Simulation summary

FeSi-type ruthenium monosilicide [P2$_{1}$3], gold interstitial by DD-RSH-CAM => nearest-neighbour Au–Si distance, charge state +1 2.22 Å, nearest-neighbour Au–Si distance, charge state 0 2.22 Å, nearest-neighbour Au–Si distance, charge state -1 2.22 Å